Simulation summary

When the etch step (*O)3Si(SH) + HF(g) + H2O(g) → (*O)3SiF + H2O(g) + H2S(g) (HF replacing SH, with H2O as the proton's relay) on α-cristobalite SiO2(101) slab terminated by 4.9 single Si–OH groups per nm² of surface (1.63 nm² slab model) is calculated with r2SCAN+rVV10 (remark: not checked against measurements), the co-adsorption energy of the two reactant molecules (negative if bound) is -1.41 eV.